{"compound": "hcp Pd", "system": "-1% biaxial strain in the (10-10) plane", "method": "DFT (PBEsol)", "near-Fermi-level density of states (DOS, window half-width ≈ 0.2 eV) [states/eV per atom]": 2.353, "energy difference ΔE with respect to the unstrained lattice [meV per atom]": 2.148, "average in-plane stress (σxx + σyy)/2 (tensile > 0) [GPa]": -2.189}
{"compound": "VNb2N3", "space_group": "#164", "system": "on the lattice of TiNb2N3", "method": "DFT (PBE)", "near-Fermi-level density of states (DOS, window half-width ≈ 0.4 eV) [states/eV per atom]": 0.693, "spin polarization P close to the Fermi level [%]": 17.68, "largest local spin magnetic moment μ_spin [μB]": 0.574}
{"compound": "Ru4SiPb", "space_group": "#187", "method": "DFT (PBE)", "formation energy [eV per atom]": 0.40}
{"compound": "Rh2NiCu", "space_group": "#8", "system": "+1.5% uniaxial strain along [100]", "method": "r2SCAN meta-GGA", "near-Fermi-level density of states (DOS, window half-width ≈ 0.2 eV) [states/eV per atom]": 1.371, "Fermi-surface average of vF [10⁵ m/s]": 2.197}